compound, symmetry, system, method, Curie-Weiss temperature Θ_CW from force-theorem exchange parameters [K], spin-wave bandwidth (magnetic force theorem) [meV], spin-wave velocity (magnetic force theorem) [km/s]
K2MnPdCl6, P21/c, transition: Néel, PBE force theorem, -307, 351, 32.6
NaMnSb, P4/nmm, transition: Néel, PBE force theorem, -2101, 102, 18.7